| Compound | Space group | System | Method | Result |
|---|---|---|---|---|
| TiFe3Al2 | P4/mmm | - | PET-OMat-S (machine-learned potential) | bulk elastic modulus 160 GPa |
| Ta7NbN4 | P3m1 | O substituting for N (site 4 of 4), 1 in 16 | r2SCAN meta-GGA | ΔE_sub -0.24 eV |
| TaNb10 | C2/m, #12 | - | r2SCAN+SOC | calculated E_gap 0.00 eV |
| Ta4Ru5Zn | P4/mmm | (110) surface, 8.9 Å film | r2SCAN meta-GGA | surface energy σ 2.22 J m⁻² |
| Mg2Zn8Se2Te3S5 | Pm, #6 | - | PBEsol+D3(BJ) | m_h* (harmonic average over directions) 0.320 m₀ |
| SrCuBi | R3m | (11-20) surface, 6.9 Å film | r2SCAN+SOC | ionization energy 3.63 eV |
| ordered In0.75Ga0.25N | P-4m2, #115 | neutral N(i), 32-atom cell, from the pure elements | DFT (PBEsol) | defect formation enthalpy ΔH_f 3.50 eV |
| FrK2CrO4 | I-42m, #121 | (100) surface, 12.7 Å film | DFT (PBEsol) | surface energy σ 0.31 J m⁻² |